DFT results

hexagonal Zr5ZnIn3 (No. 193) by r²SCAN => net moment 0.00 μB/atom
trigonal Ba6Ru3O14 (No. 143) by r²SCAN => nearest neighbours (Ru–O) 1.78 Å, nearest neighbours (Ba–O) 2.56 Å
IrPtGe (F-43m) by r²SCAN => interband ε2 (0.5 eV) 19, interband ε2 (0.75 eV) 15, interband ε2 (1 eV) 17, interband ε2 (1.25 eV) 17, interband ε2 (1.5 eV) 17, interband ε2 (2 eV) 19
trigonal Ba2TiVS6 (No. 164) by HSE06 => sizes of the largest moments within atomic spheres (V) 0.82 μB
rhombohedral AuRhS2 (No. 166) by r²SCAN => electron density of states mass 1.3 m_e, effective density of conduction states at 300 K 3.6e+19 per cm³, distance to the next conduction band 1.94 eV, hole mass 0.89 m_e, hole density of states mass 5.0 m_e, effective density of valence states at 300 K 2.8e+20 per cm³
tetragonal Sr2Pd3AgZn4 (No. 115) by r²SCAN => colour CIELAB (L*) 86, colour CIELAB (a*) -2, colour CIELAB (b*) 12, colour CIELAB (C*) 12
tetragonal GdYb(PO4)2 (No. 119) by r²SCAN => sizes of spin moments (with spin-orbit coupling, Gd) 6.85 μB, sizes of spin moments (with spin-orbit coupling, Yb) 0.88 μB
trigonal Ca2MgNiGa6 (No. 164) by r²SCAN => colour CIELAB (L*) 77, colour CIELAB (a*) 1, colour CIELAB (b*) -3, colour CIELAB (C*) 3
triclinic AgFe2Mo3O12 (No. 2) by r²SCAN+U => mean Bader basin volume (Ag) 20.4 Å³, mean Bader basin volume (Fe) 8.4 Å³, mean Bader basin volume (Mo) 10.9 Å³, mean Bader basin volume (O) 15.6 Å³
BaMgGe2 (Pnma) by r²SCAN => wavelength (dip in reflectance) 670 nm, reflectance (dip in reflectance) 39 %
rhombohedral La3YTe6 (No. 148) by r²SCAN+rVV10 => mean Bader charge (La) 1.74 e, mean Bader charge (Y) 1.84 e, mean Bader charge (Te) -1.18 e
hexagonal Na3Pd3Cd2 (No. 189) by r²SCAN => states at the Fermi level per eV per atom of its element (Pd 4d) 0.13, states at the Fermi level per eV per atom of its element (Cd 4d) 0.007
rhombohedral CuSn2TeS3 (No. 166) by r²SCAN with spin–orbit coupling => valence spin splitting 0.00 meV, valence spin splitting coefficient α 0.00 eV Å, conduction spin splitting 0.00 meV, conduction spin splitting coefficient α 0.00 eV Å
monoclinic europium orthosilicate by r²SCAN => field gradient Vzz (Si) 1.18 ×10²¹ V/m², field gradient's asymmetry (Si) 0.61
cubic MnV4S8 (No. 216) by r²SCAN => mean electron mass 2.10 m_e
cubic Zr3Cu2Zn (No. 227) by r²SCAN => states at the Fermi level per eV per atom of its element (Zr 4d) 1.47, states at the Fermi level per eV per atom of its element (Cu 3d) 0.21, states at the Fermi level per eV per atom of its element (Zn 3d) 0.019
monoclinic K2Tl3NpO6 (No. 12) by r²SCAN shifted to the HSE06 gap => refractive index at long wavelengths 2.18, electronic permittivity 4.75, refractive index at 589 nm 2.29, birefringence at long wavelengths 0.069, birefringence at 589 nm 0.074, onset of direct absorption at 1 per μm 3.14 eV
monoclinic KYCoBr6 (No. 5) by r²SCAN+U+rVV10 => calculated least direct gap 3.09 eV
orthorhombic Sr2AuTe (No. 63) by r²SCAN+rVV10 => bulk modulus 36 GPa
orthorhombic PrCuSn2 (No. 63) by r²SCAN => unscreened plasma energy of free electrons 3.09 eV, least unscreened plasma energy over polarisations 2.17 eV, lowest plasmon 13.20 eV, plasmonic quality −ε1/ε2 at 633 nm 0.15, sunlight absorbed by an opaque piece 40 %, daylight through a 10 nm film 22 %
trigonal actinium oxide (No. 164) by r²SCAN => electron mass (in the ab plane) 0.32 m_e, electron mass (along c) 0.38 m_e
tetragonal Ta5Ir4Au (No. 123) by r²SCAN => interband ε2 (0.5 eV) 77, interband ε2 (0.75 eV) 32, interband ε2 (1 eV) 23, interband ε2 (1.25 eV) 16, interband ε2 (1.5 eV) 11, interband ε2 (2 eV) 14
AcThPt2 (R-3m) by r²SCAN => calculated band gap with spin-orbit coupling 0.00 eV
tetragonal ScTaSn (No. 129) by r²SCAN => quadrupole coupling size (Ta) 788 MHz, highest NQR line (Ta) 169 MHz, field gradient Vzz (Sn) -3.78 ×10²¹ V/m², field gradient's asymmetry (Sn) 0.00